{"compound": "baddeleyite-type hafnium oxide", "system": "pair made of a Ti dopant on a Hf site and a Ba dopant on a Hf site, charge -3, spin 1/2, about C1 symmetry, nucleus: Hf with 7 O at 2.03 to 2.26 Å, 3.34 Å from the atom with the most spin", "method": "PBEsol on HSE06 geometries", "Voronoi spin population of the atom [electrons]": 0.015}